Calculations on Hg4Po3Te in Pm-3m with SCAN (remark: doubtful: it includes the strain energy of another functional's geometry) yield an energy of mixing from HgPo and HgTe in the Fm-3m structure of 3.458 meV/atom. With optB88-vdW, we obtain for W3Co2Al3 in P-62m a density of states within about 0.4 eV of the Fermi level of 0.754 states/eV per atom. Calculations on RhMnNi2Se8 in C2/m with SOGGA11 (remark: not the ground state) yield a density of states within about 0.4 eV of the Fermi level of 0.487 states/eV per atom, a spin polarisation near the Fermi level of -9.55 % and a largest spin moment on one atom of 2.789 μB. With r2SCAN, we obtain for a (110) slab of Hf₄RhIn in P4/mmm, #123 (9.1-Å-thick slab) a surface energy of 1.8 J/m2. Calculations on a neutral copper self-interstitial (Cuᵢ) in dicopper trioxide in Cmmm, #65 (30 atoms per supercell) with r2SCAN yield a density of states within about 0.4 eV of the Fermi level of 0.391 states/eV per atom, a spin polarisation near the Fermi level of -22.88 %, a net spin moment of the cell of 8.053 μB and a largest spin moment on one atom of 0.741 μB. With SG4, we obtain for a neutral Cu-on-Pd antisite in La5PdCu2 in Fmmm (32-atom cell, from the pure elements) (remark: doubtful: it includes the strain energy of another functional's geometry) a defect formation energy of 1.3 eV. Calculations on a (112̄0) slab of Hf₂Ni₄ZnAl in P3̄m1, #164 (10.1-Å-thick slab) with HSE03 yield a calculated band gap of 0.0 eV. With r²SCAN+SOC, we obtain for a neutral gold antisite on the yttrium site (Au_Y) in LaYAuZn in P4mm, #99 (relative to the pure elements, supercell of 32 atoms) (remark: doubtful: it includes the strain energy of another functional's geometry) a defect formation energy of 0.7 eV. With HSE06, we obtain for Si₄CGe₃ in C2, #5 a calculated widest gap near the Fermi level of 1.011 eV and a calculated gap between filled and empty levels of 1.011 eV. Calculations on BeHgS₂ in R3m, #160 with LDA+SOC yield a calculated band gap of 0.7 eV. With HSE06, we obtain for a (001) film of PtPd₈Sn₂ (about 12 Å thick, orientation given in the ordered crystal's axes, with gold in place of the outermost palladium) a calculated band gap of 0.0 eV. Calculations on neutral interstitial copper (Cuᵢ) in Al₅PAs₂Sb₂ in R3m, #160 (relative to the pure elements, supercell of 40 atoms) with r²SCAN+D3(BJ) yield a defect formation energy of 1.7 eV. Calculations on sulfur substituting for tellurium (S_Te) in kotulskite (palladium monotelluride) (1 of 16 replaced) with PBEsol yield a substitution energy of 0.6 eV. Calculations on the (110) surface of Co2PdAl3 in P4/mmm (5.9 Å film) with HSE06 yield a net moment of 0.4 μB/atom. Calculations on molybdenum substituting for vanadium (Mo_V) in VInF₃ in Pm3̄m, #221 (1 of 6 replaced) with PBEsol (remark: doubtful: the k-mesh, or the interpolation on it, may be too coarse) yield a net spin moment of the cell of 0.344 μB. With HSEsol, we obtain for a (001) slab of CsAlSe₂ in C2/c, #15 (22.2-Å-thick slab) a calculated band gap of 3.5 eV.